Computed values

| Crystal | Symmetry | System | Theory | Remark | Result |
|---|---|---|---|---|---|
| Na2 O6 Os1 Tl2 | C2/m | - | r²SCAN | - | electric field gradient Vzz at Os 8.65 ×10²¹ V/m²; ηQ(Os) 0.84; magnitude of the Os quadrupole coupling constant 180 MHz; highest zero-field quadrupole resonance frequency of the Os nuclei 100 MHz |
| Ir1 Ni1 Rh1 | Imm2 | - | r²SCAN | - | electric field gradient Vzz at Ir -6.78 ×10²¹ V/m²; ηQ(Ir) 0.16; magnitude of the Ir quadrupole coupling constant 134 MHz; highest zero-field quadrupole resonance frequency of the Ir nuclei 67.1 MHz |
| Fe1 Pd12 V3 | P4/mmm | - | r2SCAN + spin-orbit coupling | - | magnetocrystalline anisotropy K 0.43 MJ/m³; E_MCA 0.16 meV per magnetic atom; magnetocrystalline anisotropy field μ₀H_A 3.6 T; dimensionless magnetic hardness (κ) 2.45; theoretical (BH)_max 18 kJ/m³ |
| Al1 Fe5 Hf4 | P4/mmm | - | r²SCAN | - | asymptotic Curie temperature 486 K; total magnon bandwidth W_mag 486 meV; spin wave stiffness parameter Dsw 1930 meV Å²; exchange stiffness constant Aex 13 pJ/m |
| Ag2 F8 Rh1 Sr1 | P2/m | - | r²SCAN | - | spin wave stiffness parameter Dsw 321 meV Å²; exchange stiffness constant Aex 0.75 pJ/m |
| Ir3 Mo2 Zn1 | P4/mmm | - | r²SCAN | - | electric field gradient Vzz at Mo 1.52 ×10²¹ V/m²; magnitude of the Mo quadrupole coupling constant 0.808 MHz; highest zero-field quadrupole resonance frequency of the Mo nuclei 0.242 MHz |
| Na2PdP2O7 | C2/c | Pd on Na's site | r2SCAN with HSE06 band edges | further charges may be stable | transition level ε(+1/0) measured from the VBM 1.56 eV; transition level ε(+1/0) measured down from the CBM 2.14 eV; transition level ε(0/-1) measured from the VBM 3.06 eV; transition level ε(0/-1) measured down from the CBM 0.63 eV |
| Fe1 Ir1 Nb14 | P4/mmm | - | r²SCAN | - | electric field gradient Vzz at Ir 2.47 ×10²¹ V/m²; ηQ(Ir) 0.00; magnitude of the Ir quadrupole coupling constant 48.8 MHz; highest zero-field quadrupole resonance frequency of the Ir nuclei 24.4 MHz |
| Ba4 O1 P2 | Cmce | hole-type charge carriers | r2SCAN + spin-orbit coupling | The undoped crystal's own electrons and holes change the coefficient by 10 μV/K or more up to 10¹⁸ per cm³ at 900 K, and the second set's often at heavier doping and lower temperature too. Those values hang on the gap, and on giving electrons and holes the same relaxation time. r2SCAN usually makes a gap too narrow. HSE06 gives these bands a gap of 1.58 eV | highest power factor normalised by the relaxation time at 900 K 35 ×10¹⁰ W/(m K² s) |
| Cu2 Ir1 Na3 O6 | C2/m | - | r2SCAN+U | - | magnitude of the Ir quadrupole coupling constant 301 MHz; highest zero-field quadrupole resonance frequency of the Ir nuclei 159 MHz |
| I-42d MgSiAs2(001) on I-42d MgGeAs2(001), fit 2 | - | - | r2SCAN+rVV10 with HSE06 band edges | not checked against measurements | VBO (film relative to the substrate) -0.19 eV |
| rhenium(III) chloride | R-3m | - | r2SCAN+rVV10 shifted to the HSE06 gap | - | refractive index at 589 nm 1.45 |
| barium metatantalate | P-31m | W_Ta defect | r2SCAN with HSE06 band edges | - | transition level ε(+1/0) measured from the VBM 3.98 eV; transition level ε(+1/0) measured down from the CBM 1.95 eV; transition level ε(0/-1) measured from the VBM 4.45 eV; transition level ε(0/-1) measured down from the CBM 1.48 eV; transition level ε(-1/-2) measured from the VBM 5.26 eV; transition level ε(-1/-2) measured down from the CBM 0.67 eV |
| Bi1 La4 Sn2 | I-42d | - | r²SCAN | - | spin wave stiffness parameter Dsw 1360 meV Å²; exchange stiffness constant Aex 1.8 pJ/m |
| Sc0.9Si0.1O1.55–SiGe3 interface | - | - | r²SCAN | a learned potential made the glass; this method failed its lab check | density of the insulating layer 3.573 g/cm^3; electronic dielectric constant of the gate insulator 3.965 |
| Cs3 F8 Hf1 | I-42m | - | HSE | - | calculated bandgap 0.25 eV |
| 8H-zinc(II) sulfide | P63mc | electrons as charge carriers | r2SCAN + spin-orbit coupling | - | highest power factor normalised by the relaxation time at 900 K 8.7 ×10¹⁰ W/(m K² s) |
| triclinic disilver dimolybdate | - | C_O defect, Wyckoff position 2i (0.14, 0.75, 0.84), chemical potentials set by the decomposition products | r2SCAN with HSE06 band edges | - | energy of formation for net charge +4 with the electron chemical potential at the VBM 1.58 eV |
| Pd5ZnSe | P4/mmm | neutral Zn vacancy, Zn-rich | r²SCAN | ends as Pd on Zn's site beside a vacancy of Pd | formation enthalpy 2.75 eV |
| CaH2P4O12 | P21/c | at 300 K | r²SCAN | - | four-phonon scattering as a percentage of all scattering of heat-carrying phonons 8; Wigner coherence term as a percentage of total κL 16 |
| C2 Ca1 Fe1 Rh1 | I-4m2 | - | r2SCAN + spin-orbit coupling | - | Fe orbital magnetic moment (spin quantization axis along [0.46 0 1]) 0.006 Bohr magnetons |
| Mn5 O12 Sn1 | C2/m | - | r2SCAN+U+rVV10 | - | width of the largest phonon bandgap 15 1/cm |
| Ge1 Na2 Pa1 Te4 | P2/m | - | r2SCAN+rVV10 | - | net magnetic moment μ 0.00 μB/atom |
| cubic ZrO2 (110)/trigonal AlPO4 (10-10) interface | - | - | r2SCAN+rVV10 | - | work of separation per unit area 1.30 J/m²; interface dipole -1.87 eV |
| Al1 Au2 Mg1 | P4/mmm | - | r²SCAN | - | magnitude of the Mg quadrupole coupling constant 0.195 MHz; highest zero-field quadrupole resonance frequency of the Mg nuclei 0.059 MHz; electric field gradient Vzz at Au -0.98 ×10²¹ V/m²; ηQ(Au) 0.00 |
| C3 N3 Ru1 Sr3 | P63/m | - | r²SCAN | - | formation enthalpy -0.69 eV/atom |
| Gd2 Ir1 Pb1 | P4/mmm | - | r²SCAN | - | magnitude of the Ir quadrupole coupling constant 96.3 MHz; highest zero-field quadrupole resonance frequency of the Ir nuclei 48.1 MHz |
| Al1 Hf1 Ir1 Rh1 | I-4m2 | - | r²SCAN | - | electric field gradient Vzz at Hf -1.07 ×10²¹ V/m²; magnitude of the Hf quadrupole coupling constant 86.8 MHz; highest zero-field quadrupole resonance frequency of the Hf nuclei 18.6 MHz; electric field gradient Vzz at Rh 0.69 ×10²¹ V/m² |
| CdSnAsP | I-42d | disordered solid solution | HSE | - | calculated energy gap including spin-orbit interaction 0.69 eV |
| Ti5Fe4Pt | P4/mmm | - | r2SCAN + spin-orbit coupling | - | magnetocrystalline anisotropy K 0.37 MJ/m³; E_MCA 0.081 meV per magnetic atom |
| Ag2 Ge1 Hg1 S2 Se2 | Fmm2 | - | HSE06 + spin-orbit coupling | - | σa/τ (undoped, 600 K) 0.0020 ×10¹⁸ per Ω m s; σa/τ (undoped, 900 K) 0.054 ×10¹⁸ per Ω m s; intrinsic b-axis conductivity normalised by the relaxation time τ at 600 K 0.0019 ×10¹⁸ per Ω m s; intrinsic b-axis conductivity normalised by the relaxation time τ at 900 K 0.053 ×10¹⁸ per Ω m s; σc/τ (undoped, 600 K) 0.0015 ×10¹⁸ per Ω m s; σc/τ (undoped, 900 K) 0.041 ×10¹⁸ per Ω m s |
| Pd2AuAl2 | Cmc21 | - | r²SCAN | - | electric field gradient Vzz at Au 5.82 ×10²¹ V/m²; ηQ(Au) 0.26; magnitude of the Au quadrupole coupling constant 77.0 MHz; highest zero-field quadrupole resonance frequency of the Au nuclei 39.0 MHz |